First-principles data

Compound, Symmetry, Functional, Result
CdSnTeO6, "P312, no. 149", r2SCAN meta-GGA, density 6.50 g/cm^3; formation energy ΔEcp relative to the most competing phases 28 meV atom⁻¹; cohesion energy 4.05 eV atom⁻¹
Ti4GeC3, "R-3m, no. 166", "a learned potential, which relaxed it where DFT didn't", volume from machine-learning force field relaxation without DFT refinement 11.67 Å3/atom; formation energy from geometry optimization with a machine learning interatomic potential alone -0.861 eV atom⁻¹; energy above hull (E_hull) from relaxation with only a machine learning interatomic potential 34 meV atom⁻¹
BaSrS2, R-3m, r2SCAN meta-GGA, density 3.96 g/cm^3; formation energy ΔEcp relative to the most competing phases 13 meV atom⁻¹; cohesion energy 4.87 eV atom⁻¹
MnBr2, P-3m1, r²SCAN+U, V/N 28.5 Å3/atom
chalcopyrite BeGeN2, -, r2SCAN meta-GGA, magnetic moment per atom 0.00 μB per atom
NaPbBiF6, "P3, no. 143", r2SCAN meta-GGA, magnetic moment per atom 0.00 μB per atom
Na3AsS4, "Cmc21, no. 36", r2SCAN meta-GGA, optical dielectric constant 3.35; lowest Γ-point optical vibrational wavenumber 43 cm^-1; highest phonon frequency at Γ with the non-analytical term correction 458 cm^-1; mean wavenumber of the polar vibrational modes 91 cm^-1
PtCdSn, "P4/nmm, no. 129", r2SCAN meta-GGA, density 10.73 g/cm^3; formation energy ΔEcp relative to the most competing phases 41 meV atom⁻¹; cohesion energy 3.75 eV atom⁻¹; N(EF) 0.40 per eV per atom